{"compound": "bare ruthenium(0001)", "system": "reaction RuCpEt(CO)2 → Ru(C5H5)Et(CO)* + CO* (RuCpEt(CO)2 = dicarbonyl(cyclopentadienyl)(ethyl)ruthenium) at a full inhibitor layer of acetylacetone (enol) (bound by Hacac → C5H7O2* + ½ H2; 2.5 per nm²), less one molecule per cell,, 1.57 nm² of surface per supercell", "method": "r2SCAN+rVV10", "shorter of the two Ru-C distances involved in the reaction at the transition state [Å]": 2.02, "larger reactive Ru-C separation at the transition state [Å]": 2.31, "transition-state Ru–Ru distance between the reacting atoms [Å]": 2.78}